With GGA-PBEsol, we obtain for ordered Ta0.6Nb0.4C (010) (Immm, No. 71) (t_film = 8.9 Å) a work function of 3.7 eV.

When Co (fcc, Fm-3m) is measured, the work function is 5 eV. With GGA-PBEsol, we obtain for the (110) surface of Co (Fm-3m) (4.9 Å film) a work function of 4.5 eV.

Calculations on AlCu (100) (C2/m, No. 12) (t_film = 17.3 Å) with GGA-PBE yield a work function of 4.4 eV.

With LDA, we obtain for a sheet of ZrTiSe4 (P2/m) (2 layers) a work function of 5.6 eV.